[r2SCAN meta-GGA] Cs2Ce2Se5 (space group Cmce, orthorhombic): 1/α at 30.4 nm (TDDFT) = 65.3 nm, 1/α at 58.4 nm (TDDFT) = 12.6 nm, reflectivity at 30.4 nm (TDDFT) = 0.52 %, reflectivity at 58.4 nm (TDDFT) = 7.2 %
[r2SCAN meta-GGA] rutile FeF2 (space group P42/mnm): 1/α at 30.4 nm (TDDFT) = 13.7 nm, 1/α at 58.4 nm (TDDFT) = 9.3 nm, reflectivity at 30.4 nm (TDDFT) = 0.87 %, reflectivity at 58.4 nm (TDDFT) = 5.7 %